Computed values

La2Pd4P3 (No. 119) by GGA-PBEsol => DOS near EF (about ±0.2 eV) 0.212 states/eV per atom, Hill shear modulus 52.80 GPa, polycrystalline Young's modulus (Hill) 140.4 GPa, elastic stiffness coefficient c11 222.7 GPa, elastic stiffness coefficient c12 87.63 GPa, elastic stiffness coefficient c13 95.51 GPa
ordered Ge0.8Si0.2C (No. 160), pressure: 4 GPa by GFN1-xTB (tight binding) => DOS near EF (about ±0.2 eV) 0.165 states/eV per atom
FeRh4AuGa2 (No. 123), under biaxial strain of +1.5% in the (001) plane by HSE => DOS near EF (about ±0.2 eV) 0.300 states/eV per atom, electron spin polarization in an energy window around EF -22.37 %, largest on-site spin moment 3.656 Bohr magnetons
Hf2TiO (No. 9), in the Hf2ZrO lattice by r²SCAN => DOS near EF (about ±0.2 eV) 0.399 states/eV per atom, Hill shear modulus 58.41 GPa, polycrystalline Young's modulus (Hill) 148.8 GPa, Poisson's ratio (Hill) 0.274, isotropic aggregate VP 4.325 km s⁻¹, isotropic aggregate VS 2.414 km s⁻¹
Co3Si (No. 194) by GGA-PBEsol => DOS near EF (about ±0.2 eV) 1.409 states/eV per atom, electron spin polarization in an energy window around EF -60.94 %, largest on-site spin moment 1.019 Bohr magnetons
MnPt2Ni3 (No. 47) by r²SCAN => DOS near EF (about ±0.2 eV) 0.785 states/eV per atom, electron spin polarization in an energy window around EF -45.35 %, largest on-site spin moment 3.661 Bohr magnetons
MgNdNi2P2 (No. 164) by HSE12s => DOS near EF (about ±0.2 eV) 0.268 states/eV per atom, electron spin polarization in an energy window around EF 2.95 %, largest on-site spin moment 3.024 Bohr magnetons
CrCu2ZnN (No. 123), under biaxial strain of -3% in the (001) plane by r²SCAN => DOS near EF (about ±0.2 eV) 0.292 states/eV per atom, electron spin polarization in an energy window around EF -4.50 %, largest on-site spin moment 2.788 Bohr magnetons
Ti2Ru (P-3m1) by rVV10 => DOS near EF (about ±0.2 eV) 1.038 states/eV per atom, electron spin polarization in an energy window around EF -1.49 %, largest on-site spin moment 0.748 Bohr magnetons
AgRhSi2 (No. 11) by vdW-DF-cx => DOS near EF (about ±0.2 eV) 0.270 states/eV per atom
Ti6CO2 (No. 162) by HISS => DOS near EF (about ±0.2 eV) 0.505 states/eV per atom
ZrTa3Si3Ge (No. 6) by HSEsol => DOS near EF (about ±0.2 eV) 0.386 states/eV per atom
MnAg2Sn (Fm-3m), on the lattice of MnPd2Sn by AM05 => DOS near EF (about ±0.2 eV) 0.342 states/eV per atom, mean Fermi speed 7.078 10⁵ m/s, electron spin polarization in an energy window around EF -35.01 %, largest on-site spin moment 3.937 Bohr magnetons
Mg2ScTiIr2Zn2 (No. 115) by SOGGA => DOS near EF (about ±0.2 eV) 0.634 states/eV per atom
SnTe3 (No. 123) by GGA-PBEsol (remark: doubtful) => DOS near EF (about ±0.2 eV) 0.519 states/eV per atom, mean Fermi speed 9.366 10⁵ m/s
Mg2Al (No. 15) by GGA-PBEsol => DOS near EF (about ±0.2 eV) 0.436 states/eV per atom, Hill shear modulus 14.01 GPa, polycrystalline Young's modulus (Hill) 38.34 GPa, Poisson's ratio (Hill) 0.369, isotropic aggregate VP 5.688 km s⁻¹, isotropic aggregate VS 2.594 km s⁻¹
V2S3 (No. 167) by r²SCAN-L => DOS near EF (about ±0.2 eV) 0.708 states/eV per atom
Cd3SnO (No. 221), in the Ca3SnO lattice by optB88-vdW => DOS near EF (about ±0.2 eV) 0.477 states/eV per atom, elastic stiffness coefficient c11 47.21 GPa, elastic stiffness coefficient c12 45.98 GPa, elastic stiffness coefficient c44 -6.91 GPa
CrSb2Se6 (No. 146) by TM => DOS near EF (about ±0.2 eV) 0.333 states/eV per atom, electron spin polarization in an energy window around EF -3.74 %, largest on-site spin moment 2.702 Bohr magnetons
ordered Hf0.5Zr1.5MoSi2 (No. 38), +2% equibiaxial strain in (001), other strain components zero by HSE => DOS near EF (about ±0.2 eV) 0.278 states/eV per atom, strain energy per atom 16.93 meV/atom, half-trace of the in-plane stress tensor (compression negative) 7.653 GPa
Mg3Y4Sn (R-3m), -0.8% uniaxial strain along [11-20] by GGA-PBEsol => DOS near EF (about ±0.2 eV) 0.773 states/eV per atom, strain energy per atom 0.334 meV/atom, uniaxial tensile stress (negative in compression) -0.539 GPa
Ca2NbO4 (No. 139), in the Sr2NbO4 lattice by r²SCAN => DOS near EF (about ±0.2 eV) 0.458 states/eV per atom
Pb2CSn (No. 40), +1.5% equibiaxial strain in (001), other strain components zero by GGA-PBEsol => DOS near EF (about ±0.2 eV) 0.339 states/eV per atom, strain energy per atom 3.287 meV/atom, half-trace of the in-plane stress tensor (compression negative) 1.530 GPa
HfTiVSe6 (No. 8) by BEEF-vdW => DOS near EF (about ±0.2 eV) 0.486 states/eV per atom, electron spin polarization in an energy window around EF 77.28 %, largest on-site spin moment 1.268 Bohr magnetons
Ge3S2Te4 (P3m1), at 4 GPa by DFT-LDA => DOS near EF (about ±0.2 eV) 0.591 states/eV per atom
orthorhombic SrCuO2, +1% axial strain in the [010] direction by r²SCAN+rVV10 => DOS near EF (about ±0.2 eV) 0.364 states/eV per atom, electron spin polarization in an energy window around EF -65.45 %, largest on-site spin moment 0.564 Bohr magnetons, strain energy per atom 0.543 meV/atom, uniaxial tensile stress (negative in compression) 1.322 GPa
Ti2ZrSe2Te4 (No. 156) by rVV10 => DOS near EF (about ±0.2 eV) 0.710 states/eV per atom
V5Ru4Ni (No. 123) by r²SCAN => DOS near EF (about ±0.2 eV) 1.332 states/eV per atom
ZrPd8 (No. 139), pressure: 8 GPa by r²SCAN => DOS near EF (about ±0.2 eV) 0.850 states/eV per atom
BaSrCuP2 (No. 36), under biaxial strain of -1% in the (001) plane by HSE => DOS near EF (about ±0.2 eV) 0.381 states/eV per atom
RuIr3 (Pm-3m) by OFR2 => DOS near EF (about ±0.2 eV) 0.945 states/eV per atom, mean Fermi speed 6.607 10⁵ m/s
LaSn (Cmcm) by GGA-PBEsol => DOS near EF (about ±0.2 eV) 0.828 states/eV per atom, mean Fermi speed 3.245 10⁵ m/s